DFT results

DFT-PBEsol predicts that LaBi₂O₄Cl [P4/mmm, No. 123] has a bulk modulus B_0 of 70 GPa.